crystal & case & method & remark & result \\
\hline
amorphous 1:3:6 indium-gallium-zinc oxide & O atom (bonded to 1 In and 3 Zn; 3.52 Å from the defect) at an O vacancy (charge +2; the missing O was bonded to 1 In and 2 Zn; nearest metals In at 2.3 Å, Zn at 2.6 Å, Zn at 2.9 Å, Zn at 2.9 Å and Zn at 3.1 Å) & HSE06 on r2SCAN geometries & such values missed their lab check; a learned potential made the glass; the sign means little, as η is near 1 & ¹⁷O C_Q -1.94 MHz \\
amorphous gallium zinc oxide with an atomic Ga:Zn ratio of 5:1 & O atom (bonded to 3 Ga; 2.66 Å from the defect) at an O vacancy holding one H (charge -1; as H on metal; the missing O was bonded to 3 Ga; nearest metals Ga at 1.3 Å, Ga at 2.0 Å, Ga at 2.4 Å, Ga at 3.0 Å and Ga at 3.5 Å) & r²SCAN & such values missed their lab check; a learned potential made the glass; metals trap two of the electrons, and in HSE06 such forms are almost never as stable as charge +1 & ¹⁷O C_Q 5.73 MHz; η$_{Q}$ 0.28 \\
low-density a-InGaZnO$_{4}$ (ρ = 5.24 g/cm³) & O atom (bonded to 2 In and 1 Ga; 3.54 Å from the defect) at an O vacancy holding two H (charge +2; as one H on metal and a hydroxyl; the missing O was bonded to 2 Ga and 2 Zn; nearest metals Ga at 1.8 Å, Ga at 1.9 Å, Zn at 2.6 Å, Zn at 3.4 Å and Zn at 3.6 Å) & r²SCAN & such values missed their lab check; a learned potential made the glass; includes a lasting rearrangement of the glass & ¹⁷O C_Q 5.67 MHz; η$_{Q}$ 0.28 \\
amorphous Ga$_{2}$O$_{3}$ & O atom (bonded to 4 Ga; 2.96 Å from the defect) at an O vacancy holding one H (charge -1; as H on metal; the missing O was bonded to 3 Ga; nearest metals Ga at 1.7 Å, Ga at 1.9 Å, Ga at 2.2 Å, Ga at 2.7 Å and Ga at 3.2 Å) & HSE06 on r2SCAN geometries & such values missed their lab check; a learned potential made the glass; metals trap two of the electrons, and in HSE06 such forms are almost never as stable as charge +1; the sign means little, as η is near 1 & ¹⁷O C_Q 2.17 MHz \\
amorphous 5:1:6 indium-gallium-zinc oxide & O atom (bonded to 2 In and 2 Zn at 1.99 to 2.19 Å), defect-free quenched configuration #4 & r2SCAN with semicore states & such values missed their lab check; a learned potential made the glass & ¹⁷O C_Q 2.95 MHz \\
amorphous 4:1:1 indium-gallium-zinc oxide & O atom (bonded to 3 In; 2.88 Å from the defect) at interstitial H (charge -1; as a hydroxyl; nearest metals Zn at 2.5 Å, In at 2.8 Å, In at 2.8 Å, Ga at 3.0 Å and Ga at 3.1 Å) & r²SCAN & such values missed their lab check; a learned potential made the glass; it may ionize in a larger cell; metals trap two of the electrons, and in HSE06 such forms are almost never as stable as charge +1 & ¹⁷O C_Q 5.46 MHz; η$_{Q}$ 0.35 \\
amorphous 1:2:1 indium-gallium-zinc oxide & O atom (bonded to 1 In and 2 Ga; 2.87 Å from the defect) at an O vacancy holding one H (charge -1; as H on metal; the missing O was bonded to 1 In and 2 Ga; nearest metals In at 1.6 Å, Ga at 1.7 Å, Ga at 2.0 Å, Zn at 3.4 Å and In at 3.8 Å) & HSE06 on r2SCAN geometries & such values missed their lab check; a learned potential made the glass; metals trap two of the electrons, and in HSE06 such forms are almost never as stable as charge +1 & ¹⁷O C_Q 5.69 MHz \\
amorphous indium gallium oxide with an atomic In:Ga ratio of 1:1 & O atom (bonded to 4 In; 3.67 Å from the defect) at interstitial H (charge +1; as a hydroxyl; nearest metals In at 2.7 Å, In at 2.7 Å, In at 2.9 Å, Ga at 2.9 Å and In at 3.0 Å) & LAK on r2SCAN geometries & such values missed their lab check; a learned potential made the glass & ¹⁷O C_Q -1.72 MHz \\
amorphous 10:1:1 indium-gallium-zinc oxide & O atom (bonded to 4 In at 2.08 to 2.48 Å), defect-free quenched configuration #3 & LAK on r2SCAN geometries & such values missed their lab check; a learned potential made the glass & ¹⁷O C_Q -2.93 MHz \\
amorphous indium zinc oxide with an atomic In:Zn ratio of 1:1 & O atom (bonded to 2 In and 2 Zn; to 3 In and 1 Zn without the defect; 2.35 Å from the defect) at an O vacancy holding two H (charge +2; as one H on metal and a hydroxyl; the missing O was bonded to 2 In and 1 Zn; nearest metals Zn at 1.9 Å, In at 2.0 Å, In at 2.3 Å, In at 3.2 Å and In at 3.4 Å) & r²SCAN & such values missed their lab check; a learned potential made the glass & ¹⁷O C_Q 3.20 MHz; η$_{Q}$ 0.37 \\
amorphous 1:3:2 indium-gallium-zinc oxide & O atom (bonded to 1 In, 1 Ga and 1 Zn at 1.86 to 2.12 Å), defect-free quenched configuration #4 & r²SCAN & such values missed their lab check; a learned potential made the glass; the sign means little, as η is near 1 & ¹⁷O C_Q 5.84 MHz; η$_{Q}$ 0.91 \\
amorphous 2:1:1 indium-gallium-zinc oxide & O atom (bonded to 1 In, 1 Ga and 1 Zn; 3.01 Å from the defect) at an O vacancy (charge +2; the missing O was bonded to 2 In and 2 Ga; nearest metals In at 2.2 Å, In at 2.5 Å, Ga at 2.5 Å, Ga at 2.6 Å and In at 3.0 Å) & LAK on r2SCAN geometries & such values missed their lab check; a learned potential made the glass; includes a lasting rearrangement of the glass & ¹⁷O C_Q -4.29 MHz \\